Simulation summary

Task: estimate the r²SCAN result for Sc_Ti substitutional defect at the Ti$_3$SiC$_2$(0001)//4H-SiC(0001) interface (areal density 3.05 × 10¹⁴ cm⁻²) (remark: an idealized interface; this method failed its lab check on Si and Ge).
Answer: ΔE vs. main interface site (Ti site, Ti$_3$SiC$_2$ atomic layer 1) 0.00 eV, energy on the Ti site in the third Ti$_3$SiC$_2$ atomic layer relative to the main interface site 0.50 eV and relative energy (Ti site in bulk-like Ti$_3$SiC$_2$ vs. main interface site) -0.11 eV

Task: estimate the r2SCAN+rVV10 result for a rhombohedral NiCl$_2$(0001)/trigonal Nd$_2$O$_2$S(0001) junction.
Answer: work of separation (WoS) 0.27 J/m², d$_{min}$ (film–substrate) 3.23 angstrom and interfacial dipole energy -0.06 eV